We ran DFT-LDA on cubic Zn3N2 and found that its computed E_gap (HOMO-LUMO) is 0.044 eV.

We ran hybrid DFT (HSE06) on Pb_Al in ZnCrAlS4 (space group Imma) (on 1 of 4 sublattice sites) (remark: doubtful: the moment doesn't fit the electron count, so bands are partly filled on this k-mesh) and found that its computed E_gap (HOMO-LUMO) is 0.000 eV, its total magnetization of the cell is 11.5 Bohr magnetons and its largest atomic spin magnetic moment is 2.931 Bohr magnetons.

When neutral Vac_V in CrVO4-type PVO4 (space group Cmcm) (36 atoms/cell) is calculated with HSEsol (remark: not the ground state), the computed E_gap (HOMO-LUMO) is 1.972 eV, the total magnetization of the cell is 7 Bohr magnetons and the largest atomic spin magnetic moment is 1.649 Bohr magnetons.

When neutral V_P (site 2 of 3) in Ga6NP5 (space group C222) (24 atoms/cell) is calculated with revTPSS, the computed E_gap (HOMO-LUMO) is 0.000 eV.

We ran DSH on F_O (site 4 of 6) in AlNbO4 (space group P2) (on 1 of 24 sublattice sites) and found that its computed E_gap (HOMO-LUMO) is 4.217 eV and its total magnetization of the cell is 1 Bohr magnetons.

We ran hybrid DFT (HSE06) on a neutral Ga vacancy (site 1 of 3) in InGa3Al3Sb7 (space group Imm2) (28-atom cell) and found that its computed E_gap (HOMO-LUMO) is 0.000 eV.

When Sr_Na in double perovskite NaMgLaWO6 (space group C2/m) (on 1 of 4 sublattice sites) is calculated with DD-RSH-CAM, the computed E_gap (HOMO-LUMO) is 0.000 eV, the total magnetization of the cell is 1 Bohr magnetons and the largest atomic spin magnetic moment is 0.229 Bohr magnetons.

When Pb4O7Br (space group P1) (dopant pair: middle) is calculated with hybrid DFT (HSE06), the computed E_gap (HOMO-LUMO) is 0.000 eV.

When V substituting for Hf in a sheet of HfTaS2Se2 (1 in 6) is calculated with DFT (PBEsol) (remark: doubtful: the moment doesn't fit the electron count, so bands are partly filled on this k-mesh), the computed E_gap (HOMO-LUMO) is 0.000 eV.

We ran hybrid DFT (HSE06) on Te substituting for Sb (site 2 of 2) in In3AlAs2Sb2 (space group P3m1) (1 in 8) and found that its computed E_gap (HOMO-LUMO) is 0.000 eV.

We ran DFT-LDA on Ge_C in Al2CS (space group P-4m2) (on 1 of 8 sublattice sites) and found that its computed E_gap (HOMO-LUMO) is 0.113 eV.

We ran DFT (PBEsol) on Pd_Al in Ti4AlN3 (space group P6_3/mmc) (Pd doping level: 12.5%) and found that its computed E_gap (HOMO-LUMO) is 0.000 eV.

When Te substituting for As in Ga6N2P3As (space group P3m1) (1 in 4) is calculated with BEEF-vdW (remark: doubtful: the moment doesn't fit the electron count, so bands are partly filled on this k-mesh), the computed E_gap (HOMO-LUMO) is 0.000 eV.

We ran DD-RSH-CAM on N_O (site 1 of 2) in LuH2O2Cl (space group Pnma) (on 1 of 16 sublattice sites) and found that its computed E_gap (HOMO-LUMO) is 4.771 eV and its total magnetization of the cell is 1 Bohr magnetons.

We ran DFT (r2SCAN) on neutral Ca_i in SrCa2Pt (space group Pnma) (32 atoms/cell) (remark: doubtful: the moment doesn't fit the electron count, so bands are partly filled on this k-mesh) and found that its computed E_gap (HOMO-LUMO) is 0.000 eV.

We ran DFT-LDA on BeHg2Te3 (space group P1) and found that its computed E_gap (HOMO-LUMO) is 0.084 eV.

We ran DFT (PBEsol) on neutral V_Bi in In2BiSbTe4 (space group P2/m) (32 atoms/cell) and found that its computed E_gap (HOMO-LUMO) is 0.000 eV.

When Ti_Ga (site 1 of 3) in Ga7AlAs8 (space group Fmm2) (on 1 of 21 sublattice sites) is calculated with DFT (PBEsol), the computed E_gap (HOMO-LUMO) is 0.000 eV.

We ran HSE06+D3(BJ) on Mn_Sb (5-fold site) in orthorhombic Sb2S3 (on 1 of 16 sublattice sites) and found that its computed E_gap (HOMO-LUMO) is 0.759 eV, its total magnetization of the cell is 4 Bohr magnetons and its largest atomic spin magnetic moment is 3.920 Bohr magnetons.

When Nb_Ti (site 1 of 2) in Ti3GeO8 (space group P-4m2) (on 1 of 12 sublattice sites) is calculated with hybrid DFT (HSE06), the computed E_gap (HOMO-LUMO) is 0.000 eV.

When Sn_Se in PbSe2 (space group I4/mcm) (Sn doping level: 6.25%) is calculated with DFT-LDA, the computed E_gap (HOMO-LUMO) is 0.000 eV.

When neutral B_P (site 3 of 4) in AlB3P4 (space group R3m) (32 atoms/cell) is calculated with r2SCAN+D3(BJ), the computed E_gap (HOMO-LUMO) is 0.000 eV.

We ran rVV10 on Te_Se (6-fold site) in As4Se3 (space group R-3m) (on 1 of 21 sublattice sites) and found that its computed E_gap (HOMO-LUMO) is 0.000 eV.

When neutral Ge_Ir in IrGeP (space group Pmn2_1) (24 atoms/cell) is calculated with DFT (r2SCAN), the computed E_gap (HOMO-LUMO) is 0.000 eV.